Simulation summary

LiCoMoO4 [P4122] was studied in PBE+U, where its a-axis length equals 6.066 Å and its lattice constant c equals 8.539 Å.
Na3LiNb4O12 [C2] (+1.5% biaxial strain in the (001) plane) was studied in r²SCAN, where its a-axis length equals 5.638 Å, its length of lattice vector b equals 9.155 Å, its lattice constant c equals 10.72 Å, its D_calc equals 3.840 g/cm^3, its mean NN distance equals 1.978 Å and its shortest center-to-vertex distance in the O coordination polyhedron equals 1.874 Å.
Within PBEsol, MnFeIn4O8 [F-43m] (remark: not the ground state) is found to have an a-axis length of 8.990 Å, a D_calc of 6.382 g/cm^3, a mean NN distance of 2.080 Å, a shortest center-to-vertex distance in the Fe coordination polyhedron of 2.020 Å and a distance from iron to the furthest atom in its first coordination sphere of 2.020 Å.
Experiment gives unstrained MnS (α, cubic, Fm-3m) a density of 4 g/cm³ (298 K). rhombohedral manganese monosulfide [R-3m, #166] (+0.8% uniaxial deformation along [0001]) was studied in PBE, where its a-axis length equals 3.634 Å, its lattice constant c equals 8.891 Å, its D_calc equals 4.263 g/cm^3, its mean NN distance equals 2.568 Å, its shortest center-to-vertex distance in the Mn coordination polyhedron equals 2.568 Å and its distance from manganese to the furthest atom in its first coordination sphere equals 2.568 Å.
Within PBE, CSi3 [R3m] (-2.4% biaxial strain in the (0001) plane) is found to have an a-axis length of 3.324 Å, a lattice constant c of 18.08 Å, a D_calc of 2.773 g/cm^3, a mean NN distance of 2.024 Å, a shortest center-to-vertex distance in the Si coordination polyhedron of 1.919 Å and a distance from silicon to the furthest atom in its first coordination sphere of 2.356 Å.
PrNiSn3 [Cmcm] was studied in PBE, where its a-axis length equals 6.484 Å, its length of lattice vector b equals 11.24 Å and its lattice constant c equals 6.711 Å.
orthorhombic SnHfS4 [Imma, #74] was studied in r²SCAN, where its a-axis length equals 7.313 Å, its length of lattice vector b equals 7.351 Å, its lattice constant c equals 10.53 Å, its D_calc equals 4.993 g/cm^3 and its mean NN distance equals 2.554 Å.
In experiments on unstrained CdCl2 (CdCl2 type, R-3m), a = 3.854 Å. In experiments on unstrained CdCl2 (R-3m), the density is 4.047 g/cm³ (298 K, specific gravity). rhombohedral cadmium(II) chloride [R-3m, #166] ((0001) plane strained biaxially by +1%) was studied in PBE+D3(BJ), where its a-axis length equals 3.903 Å, its lattice constant c equals 17.39 Å, its D_calc equals 3.981 g/cm^3, its mean NN distance equals 2.665 Å, its shortest center-to-vertex distance in the Cd coordination polyhedron equals 2.665 Å and its distance from cadmium to the furthest atom in its first coordination sphere equals 2.665 Å.
SnGeO4 [Cmmm] (+3% uniaxial strain along [001]) was studied in PBEsol, where its a-axis length equals 6.375 Å, its length of lattice vector b equals 6.509 Å, its lattice constant c equals 3.145 Å, its D_calc equals 6.497 g/cm^3, its mean NN distance equals 1.936 Å and its shortest center-to-vertex distance in the Sn coordination polyhedron equals 2.049 Å.
Within PBEsol, orthorhombic Ta2HfC3 [Immm, #71] is found to have an a-axis length of 3.177 Å, a length of lattice vector b of 4.487 Å, a lattice constant c of 9.526 Å, a D_calc of 14.10 g/cm^3, a mean NN distance of 2.236 Å and a shortest center-to-vertex distance in the Ta coordination polyhedron of 2.234 Å.
Within PBE, monoclinic Al2ScInO6 [P21/c, #14] is found to have an a-axis length of 8.511 Å, a length of lattice vector b of 5.137 Å, a lattice constant c of 5.158 Å, a D_calc of 4.569 g/cm^3, a mean NN distance of 1.851 Å and a conventional-cell β of 93.28 deg.
In experiments on ZnSe (stilleite, cubic, F-43m), the density is 5.263 g/cm³ (298 K, X-ray cell volume). Within PBE+D3(BJ), tetragonal zinc(II) selenide [P4/nmm, #129] is found to have an a-axis length of 4.072 Å, a lattice constant c of 5.193 Å, a D_calc of 5.567 g/cm^3, a mean NN distance of 2.519 Å, a shortest center-to-vertex distance in the Zn coordination polyhedron of 2.519 Å and a distance from zinc to the furthest atom in its first coordination sphere of 2.519 Å.
Within PBE, rhombohedral TiPrO3 [R-3c, #167] ((0001) plane strained biaxially by +2%) is found to have an a-axis length of 5.695 Å, a lattice constant c of 13.23 Å, a D_calc of 6.350 g/cm^3, a mean NN distance of 2.105 Å, a shortest center-to-vertex distance in the Ti coordination polyhedron of 2.020 Å and a distance from titanium to the furthest atom in its first coordination sphere of 2.020 Å.
Within PBE, Ag2In [Pmm2] is found to have an a-axis length of 3.129 Å, a length of lattice vector b of 4.810 Å, a lattice constant c of 16.11 Å, a D_calc of 9.054 g/cm^3, a mean NN distance of 2.953 Å and a shortest center-to-vertex distance in the In coordination polyhedron of 2.928 Å.
tetragonal NiCoHfSi2 [I-4m2, #119] (+3% uniaxial deformation along [001]) was studied in PBE, where its a-axis length equals 3.694 Å, its lattice constant c equals 9.987 Å, its D_calc equals 8.586 g/cm^3, its mean NN distance equals 2.390 Å, its shortest center-to-vertex distance in the Co coordination polyhedron equals 2.272 Å and its distance from cobalt to the furthest atom in its first coordination sphere equals 2.272 Å.
In the lab, Cu2Se (cubic, Fm-3m) at ambient pressure shows a density of 6.749 g/cm³ (303 K). Within PBEsol, cubic cuprous selenide [Pn-3m, #224] (1.5 GPa) is found to have an a-axis length of 5.108 Å, a D_calc of 5.134 g/cm^3, a mean NN distance of 2.212 Å, a shortest center-to-vertex distance in the Se coordination polyhedron of 2.212 Å, a distance from selenium to the furthest atom in its first coordination sphere of 2.212 Å and a relative volume variation of -2.314 %.